Computed values

Formula  Space group  System  Method  Work function [eV]
KTaW2Te3  P21/m, No. 11  (10-1) slab  r²SCAN+rVV10  4.03
RbSc3Ru2Sn  I4/mmm, No. 139  (001) slab  DFT (r2SCAN)  1.21
OsIn2Ga  P42/mnm, No. 136  (111) slab  r²SCAN+rVV10  4.30
Sr2Pd6Si  R-3m  (10-11) surface  DFT (r2SCAN)  3.61
Sc5Ti2Al13  P4/mmm  (115) surface  DFT (r2SCAN)  4.14
Ta4Rh3  P6/mmm  (30-31) surface  DFT (r2SCAN)  4.17
Cu19O10  P2/m, No. 10  (010) slab  r²SCAN+U+rVV10  5.26
AcAl2  P6/mmm  (10-12) surface  DFT (r2SCAN)  3.22
WIr8Tl  Cmmm, No. 65  (100) slab  DFT (r2SCAN)  5.04
Chevrel-phase Mo3Te4  -  (11-23) slab  DFT (r2SCAN)  5.15
Ti2Mo2GaC3  P63/mmc, No. 194  (10-10) slab  DFT (r2SCAN)  4.10
RuCu  R-3m  (0001) surface  DFT (r2SCAN)  4.63
Ba2Zr6N9  P-31m, No. 162  (0001) slab  DFT-PBEsol  2.35
Cs3W2Si2N8  I-42d  (102) surface  DFT (r2SCAN)  4.07
YThN2  R-3m, No. 166  (10-14) slab  r²SCAN+rVV10  2.31
TaFeIr2Al2  P-3m1, No. 164  (10-10) slab  DFT (r2SCAN)  4.89
Pt4Cu  I4/m  (101) surface  DFT (r2SCAN)  5.32
La7Nb  Fm-3m, No. 225  (110) slab  DFT (LDA)  3.06
lautite (CuAsS)  -  (201) slab  DFT (r2SCAN)  4.61
CsKYSc8Zr5N16  P2/m, No. 10  (001) slab  DFT (r2SCAN)  2.17
PdRuSbTe3  Pca21  (110) surface  r²SCAN+rVV10  4.90
Pd4Sb  C2/m, No. 12  (001) slab  DFT (r2SCAN)  4.81
Sc2ZrB5  Cmcm, No. 63  (010) slab  DFT (r2SCAN)  3.48
Mo2NiPt  Pmma  (201) surface, no spin  DFT (r2SCAN)  4.68
LiV4O10  C2/m, No. 12  (001) slab  DFT (r2SCAN)  5.34
MgTi2O4  Cmcm, No. 63  (023) slab  DFT-PBEsol  3.48
WSe  P63/m, No. 176  (13-40) slab  DFT (r2SCAN)  5.44
Zr2Pd2N  P-3m1, No. 164  (0001) slab  DFT (r2SCAN)  3.99
Y2NiRhBi2  P-4m2  (113) surface, no spin  DFT (r2SCAN)  3.73
Re2Pt2N  P63/mmc, No. 194  (0001) slab  DFT (r2SCAN)  5.75
Cs2Ag  P-3m1, No. 164  (0001) slab  r²SCAN+rVV10  1.99
ScZrCu2As3  P63mc  (10-10) surface  DFT (r2SCAN)  4.53